DFT results

crystal, symmetry, theory, remark, E_f [eV per atom]
V13Ni3, P4/mmm, DFT (LDA), doubtful: it includes the strain energy of another functional's geometry, -0.07